Simulation summary

formula; space group; method; remark; energy per atom referenced to the P6/mmm-ordered phase with 67% unlike pairs [meV per atom]
hexagonal Ni₃AuSn₂; P6₃/mmc, No. 194; mBEEF; doubtful: it includes the strain energy of another functional's geometry; -67.03